crystal; symmetry; case; theory; remark; result
Cd3SSeTe; P63mc; (10-10) surface, 3.8 Å film; GGA-PBEsol; -; electron affinity 3.78 eV
tetragonal Ba2O6RuTi; P4/mmm; neutral antisite Ti on the Ba sublattice, simulation box of 30 atoms; r²SCAN; -; "mean outward shift of the defect site's first shell of neighbours -0.100 Å; largest shift of a host atom 0.317 Å"
cubic CuGa5O8; F-43m; neutral H interstitial, simulation box of 28 atoms; r²SCAN; -; largest shift of a host atom 0.710 Å
In3Ga4As2Sb5; P1; neutral As vacancy (next to 3 Ga and 1 In), 28-atom cell, from the pure elements; GGA-PBEsol; -; formation energy 2.19 eV
HgPb2Br4; C2/m; (001) surface, 14.4 Å film; r2SCAN+rVV10; -; calculated smallest direct gap 2.498 eV
monoclinic InN6Sc2Y3; C2/m; -; r²SCAN; -; shortest distance between two atoms 2.234 Å
monoclinic CMnO3(010) surface; P2/c; film 14.3 angstroms in thickness; r2SCAN+rVV10; not the ground state; electron affinity 2.92 eV
rock salt InN; Fm-3m; F incorporated on the N sublattice, dopant: F, 12.5%; vdW-DF-cx; -; calculated gap between filled and empty levels 0.000 eV
monoclinic Al2N7Sc2Y3; C2/m; As incorporated on the N sublattice (next to 3 Al and 3 Y), 1/21 substitution; HSE; -; "calculated widest gap near the Fermi level 0.235 eV; calculated gap between filled and empty levels 0.235 eV"
trigonal ordered In0.5Ga0.5F3; P-31c; neutral F-site vacancy, 48-atom host supercell, chemical potentials taken from the elemental phases; HSE; doubtful: it includes the strain energy of another functional's geometry; formation energy 5.63 eV
tetragonal Cs2H2Pd; I4/mmm; Rb incorporated on the Cs sublattice, 1/10 substitution; optB88-vdW; doubtful: it includes the strain energy of another functional's geometry; substitution energy 0.07 eV
tetragonal GeSY; P4/nmm; -; r²SCAN; -; density of states within about 0.2 eV of the Fermi level 0.320 states/eV per atom
orthorhombic CuPd6Zn2(100) surface; Fmmm; film 6.0 angstroms in thickness; vdW-DF-cx; doubtful: it includes the strain energy of another functional's geometry; surface energy 2.03 J/m2
CoO6Pt2; -; (10-10)-oriented film, thickness t ≈ 13 Å (ordered-cell indices), S substitution at the outermost O sites; GGA-PBEsol; -; largest spin moment on one atom 2.572 μB
Ru2Co; P-3m1; -; LDA; -; "density of states within about 0.2 eV of the Fermi level 1.290 states/eV per atom; mean Fermi velocity 4.033 10⁵ m/s; spin polarisation near the Fermi level 0.08 %; largest spin moment on one atom 0.547 μB"
orthorhombic GeRhTe(100) surface; Pbca; film 9.5 angstroms in thickness; N12; -; electron affinity 4.41 eV
Zr4ZnO2; P21/m; neutral Zr-on-Zn antisite, 28-atom cell, from the pure elements; GGA-PBEsol; -; formation energy 2.22 eV
orthorhombic N2OTaY(100) surface; Pnma; film 11.4 angstroms in thickness; r2SCAN+D3(BJ)-ATM; -; surface energy 1.82 J/m2
La8PtGe5; I-4; Sb substituting for Ge (site 2 of 2), 1 in 10; HSE; doubtful: it includes the strain energy of another functional's geometry; substitution energy -0.87 eV
orthorhombic HgMgS4Se4Zn6; Fmm2; -; GGA-PBEsol; -; formation energy -0.74 eV/atom
cubic Co7Cu; Fm-3m; Au incorporated on the Cu sublattice, 1/4 substitution; MACE-MPA-0 (machine-learned potential); -; substitution energy 0.52 eV
monoclinic AsHgSbSn3(010) surface; P21/m; film 4.1 angstroms in thickness; HSE; doubtful; work function 4.42 eV
orthorhombic CaS5Sn2; Pmmn; two-dimensional structure, layer number N = 1; r2SCAN+rVV10; -; hole mass (harmonic mean over directions) 0.672 m_e
monoclinic Mo2Se4Te2W; Cm; two-dimensional structure, layer number N = 1; r2SCAN+D3(BJ); -; calculated smallest direct gap 1.448 eV
Hf2MnRh; -; (110)-oriented film, ≈9 Å thick, Mn → Ir substitution at the outermost Mn sites; r²SCAN; -; density of states within about 0.2 eV of the Fermi level 0.485 states/eV per atom
orthorhombic AlPd2(001) surface; Pnma; film 3.9 angstroms in thickness; HSE; doubtful: it includes the strain energy of another functional's geometry; surface energy 1.74 J/m2
WMoPd4; P4/mmm; -; BEEF-vdW; -; density of states within about 0.4 eV of the Fermi level 0.761 states/eV per atom
monoclinic As2Ga7Sb5; Cm; neutral Sb-site vacancy (site 1 of 5), 42-atom host supercell, chemical potentials taken from the elemental phases; MS-PBEl; doubtful: it includes the strain energy of another functional's geometry; formation energy 2.39 eV
orthorhombic CaGeMg(001) surface; Pnma; film 8.3 angstroms in thickness; HSE; -; "mean distance to the nearest neighbour 2.779 Å; distance between the film's outermost nuclei 7.063 Å; shortest distance between two atoms 2.668 Å"
hexagonal OSc2Zr; P63/mmc; -; SevenNet-l3i5 (machine-learned potential); doubtful: it relaxed to a cell whose proportions differ from the given one's by over 8%; "shear modulus (Hill average) 36.05 GPa; Young's modulus (Hill average) 96.14 GPa; elastic constant C11 195.9 GPa; elastic constant C12 91.42 GPa; elastic constant C13 69.35 GPa; elastic constant C33 92.72 GPa"
tetragonal FeNiPdPt; I-4m2; -; EAM (force field); -; volume 12.9 Å³/atom
monoclinic Au2CoCuSn4; P2/m; -; HISS; -; density of states within about 0.4 eV of the Fermi level 0.317 states/eV per atom